We ran rev-vdW-DF2 on decomposition of surface-bound Rh(cyclo-CCHCHCHCH)(C2H4)2 to adsorbed Rh(C2H4)2 and adsorbed cyclo-CCHCHCHCH on rhodium (100) (remark: the saddle has no imaginary mode on a rigid slab) and found that its Rh-C distance in the transition state (breaking bond) is 3.13 Å, its net Bader charge on the adsorbate in the transition state is -0.33 e and its zero-point correction to the forward barrier is -0.03 eV. When a Zn atom (bonded to 4 O at 1.90 to 1.99 Å) in a-InGaZnO (In:Ga:Zn = 2:1:3) (undefected host, quenched structure no. 7) is calculated with HSE06 on r2SCAN geometries (remark: such values missed their lab check; a learned potential made the glass), the quadrupole coupling C_Q of ⁶⁷Zn is 18.4 MHz. We ran LAK on r2SCAN geometries on an O atom (bonded to 3 Ga; 2.89 Å from the defect) at an O vacancy (charge +2; the missing O was bonded to 3 Ga; nearest metals Ga at 1.8 Å, Ga at 2.5 Å, Ga at 2.5 Å, Ga at 2.5 Å and Ga at 3.1 Å) in amorphous Ga2O3 (remark: such values missed their lab check; a learned potential made the glass; includes a lasting rearrangement of the glass) and found that its quadrupole coupling C_Q of ¹⁷O is 6.78 MHz. When SiH2Cl2 adsorbed on the silicon-terminated (112) face of tetragonal WSi2 already covered with 14.5 fluorine atoms per square nanometer (supercell area of 1.24 nm²) is calculated with r2SCAN+rVV10//rev-vdW-DF2 (remark: the same calculation in rev-vdW-DF2 missed its lab check on clean surfaces; the surface itself rearranges; the layer rearranges into a lower form than its reference; the layer has a lower arrangement that the search missed; may include a further rebuilding of the surface), the adsorption energy (negative if bound) is -0.39 eV and the change in adsorption energy from the clean surface (positive if weaker) is 0.00 eV. We ran BEEF-vdW on rev-vdW-DF2 geometries on an ordered monolayer of the phosphonic acid C12H11O3P (R-PO(OH)2 → RPO3H* + H*, R = biphenyl-4-yl, H* on a surface anion) on clean rutile SnO2 (110) surface (remark: this kind of calculation missed its lab check; sensitive to the slab's thickness; at one density or more, not every molecule is bonded to the surface; at one density or more, protons moved, so the layer isn't quite the equation's product; at one density or more, a proton has passed between the heads, so the equation gives their average form) and found that its packing density with the lowest energy per molecule (out of 2.33, 3.11 and 4.66) is 2.33 molecules/nm². When an O atom (in C4H10AlO3; bonded to 2 O) of the adsorbed product of the step O-AlEt2* + O3 → O-AlEt(OOOEt)* (earlier: AlEt3 monomer binds at O-H and loses Et as C2H6) on (101) surface of α-cristobalite SiO2 with a single-silanol density of 4.9 nm⁻² (surface concentration Γ = 0.61 nm⁻²) is calculated with r2SCAN ΔSCF on r2SCAN+rVV10 geometries (remark: its lab check passed, but had no case like this; the product may have lower forms), the initial-state part of the O 1s shift (relative to the substrate's own line) is 2.41 eV. When gaseous PBr2 (name: phosphorus dibromide) is calculated with binary-encounter-Bethe (BEB) theory on G0W0 levels//ωB97X-D3(BJ) (remark: not checked against measurements), the electron-impact ionization rate coefficient (Maxwellian electrons, kT = 2 eV) is 4.8e-16 m³/s, the electron-impact ionization rate coefficient (Maxwellian electrons, kT = 3 eV) is 3.7e-15 m³/s, the electron-impact ionization rate coefficient (Maxwellian electrons, kT = 5 eV) is 2.2e-14 m³/s and the electron-impact ionization rate coefficient (Maxwellian electrons, kT = 10 eV) is 1e-13 m³/s. When a 5-layer stack of InSe in AbbA BccB CaaC BccB AbbA stacking (sites lettered from the bottom, anions in capitals) is calculated with rev-vdW-DF2 (remark: not checked against measurements), the mean electrostatic potential at layer 2's atoms minus layer 1's (from the bottom) is 12.5 mV, the mean electrostatic potential at layer 3's atoms minus layer 2's (from the bottom) is -7.2 mV, the mean electrostatic potential at layer 4's atoms minus layer 3's (from the bottom) is 7.2 mV and the mean electrostatic potential at layer 5's atoms minus layer 4's (from the bottom) is -12.5 mV. We ran r2SCAN+rVV10 on the reaction GeH3SiH3(g) → GeH2SiH3* + H* (dissociative adsorption) at the two atoms of one dimer (bare Si and bare Si) on otherwise Cl-passivated Si(001)-(2 × 1) surface (cell area 2.36 nm²) and found that its Ge-Si distance at the transition state (a bond that the reaction forms) is 3.33 Å, its H-Si distance at the transition state (a bond that the reaction forms) is 1.58 Å and its Ge-H distance at the transition state (a bond that the reaction breaks) is 1.85 Å. We ran r2SCAN+rVV10//rev-vdW-DF2 on the reaction Si2Cl6* → 2 SiCl3* on Si-terminated PtSi(011) (axes b < a < c) precovered with 15.8 Si per nm² (1.58 nm² cell) (remark: the same calculation in rev-vdW-DF2 missed its lab check on clean surfaces' barriers; the search may have missed a lower arrangement of the layer; DFT didn't follow the whole path; the clean surface's value is doubtful; it binds differently on the clean surface) and found that its energy of the transition state less that on the clean surface, both relative to the gas is 0.41 eV. When the reaction Ni(CH3CH(CH2)NC(CH3)NCH(CH3)CH3)* → Ni* + CH3CH(CH2)NC(CH3)NCH(CH3)CH3* on Ni/Si-terminated NiSi(010) (axes b < a < c) is calculated with rev-vdW-DF2 (remark: this method missed its lab check; the barrier may be too low, as DFT didn't follow the whole path), the activation barrier from the adsorbed reactant is 1.15 eV. When Si-site-doped SiGe (F-43m) with 3.7×10²⁰ Be atoms per cm³ (1.56% of that sublattice) (chemically ordered alloy, periodic neutral impurities, r2SCAN lattice of the undoped host, spin-orbit coupling neglected) is calculated with r²SCAN (remark: not checked against measurements), the number of free holes per dopant is 2.